Calculated properties

## wurtzite BN(112̄0) surface, 12.8 Å film
PBE results
E_surf: 2.18 J m⁻²

## AgCoCu₂(112̄0) surface in P6̄m2, hexagonal, 6.5 Å film
EAM (force field) results
E_surf: 1.44 J m⁻²

## ordered CdSe₀.₅Te₀.₅(112̄0) surface in P3m1, trigonal, 6.7 Å film
PBEsol results
E_surf: 0.26 J m⁻²

## zinc-blende HgSe(110) surface, 10.9 Å film
PET-MAD-S 1.6+D3(BJ) (machine-learned potential) results
E_surf: 0.33 J m⁻²

## galena (PbS) in Fm-3m, (110) surface, 14.6 Å film
LDA results
remark: doubtful: it includes the strain energy of another functional's geometry
E_surf: 0.60 J m⁻²

## rock-salt KCl in Fm-3m, (001) surface, 18.7 Å film
PBEsol results
E_surf: 0.13 J m⁻²
observed: surface energy = 0.11 J/m² ((001) face, extrapolated to 0 K, cleavage or contact angle)

## lithium-intercalated graphite (C₆Li), (101̄0) face, 7.5 Å film
r²SCAN results
remark: doubtful: it includes the strain energy of another functional's geometry
E_surf: 3.98 J m⁻²

## scheelite-type PbWO4 in I41/a, (001) surface, 9.2 Å film
PET-OMat-S (machine-learned potential) results
E_surf: 0.25 J m⁻²

## ScInN2 in Pmmn, (010) surface, 4.5 Å film
LDA results
E_surf: 1.15 J m⁻²

## As₂In₃N(100) surface in I4̄m2, tetragonal, 8.1 Å film
PET-MAD-S 1.6 (machine-learned potential) results
E_surf: 0.56 J m⁻²

## AgF₄La(112̄0) surface in R3̄m, rhombohedral, 4.1 Å film
SevenNet-l3i5 (machine-learned potential) results
E_surf: 0.28 J m⁻²

## ordered InP₀.₆As₀.₄(100) surface in I4̄m2, tetragonal, 6.4 Å film
WC results
remark: doubtful: it includes the strain energy of another functional's geometry
E_surf: 0.68 J m⁻²

## BaBiO2Cl in Cmcm, (100) surface, 5.8 Å film
LDA results
E_surf: 0.88 J m⁻²

## B2 ScAg in Pm-3m, (110) surface, 12.2 Å film
PW91 results
E_surf: 1.25 J m⁻²

## AuGaSeTe(112̄0) surface in R3m, rhombohedral, 4.3 Å film
PET-OMAD-S (machine-learned potential) results
E_surf: 0.08 J m⁻²

## Al₂BiLaO₆(100) surface in I4̄2m, tetragonal, 10.7 Å film
PET-MAD-S 1.6 (machine-learned potential) results
E_surf: 1.43 J m⁻²

## CCo₂(001) surface in Pnnm, orthorhombic, 4.2 Å film
LDA results
E_surf: 3.48 J m⁻²

## TiNbN2 in P3m1, (11-20) surface, 9.6 Å film
PBE results
E_surf: 1.25 J m⁻²

## 1T-PtTe₂(101̄0) surface, 14.0 Å film
PBE results
remark: doubtful: it includes the strain energy of another functional's geometry
E_surf: 0.50 J m⁻²

## SeTl(101) surface in I4/mcm, tetragonal, 10.3 Å film
PET-OMAD-S (machine-learned potential) results
E_surf: 0.33 J m⁻²

## tetragonal S₂Si(110) surface in I4̄2d, tetragonal, 12.0 Å film
PBEsol results
remark: doubtful: it includes the strain energy of another functional's geometry
E_surf: 0.75 J m⁻²

## ordered Hf₀.₅Zr₀.₅(112̄0) surface in P6̄m2, hexagonal, 6.4 Å film
SevenNet-0 (machine-learned potential) results
E_surf: 1.58 J m⁻²

## C₅NbTa₂V₂(010) surface in Immm, orthorhombic, 6.6 Å film
PET-OMat-S (machine-learned potential) results
E_surf: 1.18 J m⁻²

## GeZrO4 in Cmmm, (010) surface, 13.4 Å film
PET-OMAD-S (machine-learned potential) results
E_surf: 1.09 J m⁻²

## Ag3PS4 in Pmn21, (100) surface, 7.5 Å film
PET-OMAD-S+D3(BJ) (machine-learned potential) results
E_surf: 0.64 J m⁻²

## HgSeTeZn(112̄0) surface in R3m, rhombohedral, 8.6 Å film
r²SCAN results
E_surf: 0.10 J m⁻²

## CGe₄Si₂Sn₃(100) surface in Imm2, orthorhombic, 4.0 Å film
PET-OMAD-S (machine-learned potential) results
E_surf: 0.65 J m⁻²

## Fe3NiB2 in Fmm2, (110) surface, 3.5 Å film
PBE results
remark: doubtful: it includes the strain energy of another functional's geometry
E_surf: 2.56 J m⁻²

## anatase (O₂Ti), (110) face, 5.3 Å film
LDA+U results
remark: doubtful: it includes the strain energy of another functional's geometry
E_surf: 1.56 J m⁻²
observed: O2Ti (anatase, I41/amd): mean surface energy = 0.74 J/m² (anhydrous surface)

## CaFI(112̄0) surface in P6₃/mmc, hexagonal, 5.5 Å film
LDA results
remark: doubtful: it includes the strain energy of another functional's geometry
E_surf: 0.21 J m⁻²

## Pd₂Pt(001) surface in I4/mmm, tetragonal, 5.9 Å film
PBE results
E_surf: 1.58 J m⁻²

## PdAu in P2/m, (001) surface, 4.6 Å film
PBE results
remark: doubtful: it includes the strain energy of another functional's geometry
E_surf: 1.14 J m⁻²